compound	space group	functional	result
NaFeBr₃	Ama2, #40	r2SCAN+U+rVV10 shifted to the HSE06 gap	refractive index at 589 nm (along a) 1.78; refractive index at 589 nm (along b) 1.77; refractive index at 589 nm (along c) 1.81
Li₂Tl₃Br₅	Immm, #71	r2SCAN shifted to the HSE06 gap with spin–orbit coupling	refractive index at 589 nm (along a) 2.31; refractive index at 589 nm (along b) 2.34; refractive index at 589 nm (along c) 2.26
K₃NdY₂Se₆	C2/m, #12	r2SCAN+rVV10 shifted to the HSE06 gap	refractive index at 589 nm (perpendicular to the ab plane) 2.30; refractive index at 589 nm (along b) 2.47; refractive index at 589 nm (along a) 2.47
CsRbGeS₃	C2/m, #12	r2SCAN+rVV10 shifted to the HSE06 gap	refractive index at 589 nm (along b) 1.93; refractive index at 589 nm (at 12° from a) 2.04; refractive index at 589 nm (at 48° from c) 2.06
Rb₃BS₃	P2₁/c, #14	r2SCAN+rVV10 shifted to the HSE06 gap	refractive index at 589 nm (at 48° from c) 1.87; refractive index at 589 nm (along b) 1.88; refractive index at 589 nm (at 35° from a) 1.97
CaHf(AsO₄)₂	C2/m, #12	r2SCAN shifted to the HSE06 gap	refractive index at 589 nm (along b) 1.75; refractive index at 589 nm (along a) 1.77; refractive index at 589 nm (along c) 1.79
KRuAsO₆	P312, #149	r2SCAN shifted to the HSE06 gap	refractive index at 589 nm (across c) 2.75; refractive index at 589 nm (along c) 2.15
CsCuS4	P-1	r2SCAN+rVV10 shifted to the HSE06 gap	refractive index at 589 nm (at 35° from b) 2.11; refractive index at 589 nm (at 32° from c) 2.54; refractive index at 589 nm (at 19° from a) 2.68
Ca₂ZnSbAs	P2₁/m, #11	r2SCAN+rVV10 shifted to the HSE06 gap	refractive index at 589 nm (at 5° from c) 3.79; refractive index at 589 nm (nearly perpendicular to the bc plane) 4.29; refractive index at 589 nm (along b) 4.54
CaAgCrCl₆	P-31c, #163	r2SCAN+U shifted to the HSE06 gap	refractive index at 589 nm (across c) 1.97; refractive index at 589 nm (along c) 1.96
K₂CeAs₂O₆	P-3m1, #164	r2SCAN shifted to the HSE06 gap	refractive index at 589 nm (across c) 2.00; refractive index at 589 nm (along c) 1.82
Zn2MnTa2O8	C2/c	r2SCAN+U shifted to the HSE06 gap	refractive index at 589 nm (at 42° from a) 2.10; refractive index at 589 nm (along b) 2.12; refractive index at 589 nm (at 42° from c) 2.14